r²SCAN gives V5Al (space group C2/m) a DOS within ~0.2 eV of EF of 1.206 states/eV per atom, a modulus of rigidity (Hill average) of 48.37 GPa, a Hill-averaged Young's modulus of 132.8 GPa, a Voigt-Reuss-Hill Poisson ratio ν_VRH of 0.373, a vL (polycrystal) of 6.458 km/s and an isotropic aggregate VS of 2.906 km/s.
GGA-PBEsol gives MnRh2In4 (space group P4/mmm, No. 123) a mean atomic volume of 18 Å3/atom.
GGA-PBEsol predicts that Ta3NbO10 (space group P1, No. 1) (uniaxial strain ε = +1.5% along [100]) has a mean atomic volume of 12 Å3/atom.
OFR2 predicts that V4Fe5Ge (space group P4/mmm, No. 123) has a theoretical bandgap of 0.0 eV.